First-principles data

## cleavage of the W–O bond by HF in water for the WO2(OH)-OWO2OH cluster model of WO3, extra explicit waters: 2, etchant: 1 M, path: new group binds to the metal first
ωB97M-V/SMD//B3LYP-D4 results
remark: this method missed its lab check; no saddle was found, so a constrained structure stands in for it; includes the metal's uptake of water; the metal may hold too few waters; forms with a further bridge, which can be much lower, were left out
electronic energy of the third transition state relative to the separated reactants (W-O breaks): -71.2 kJ/mol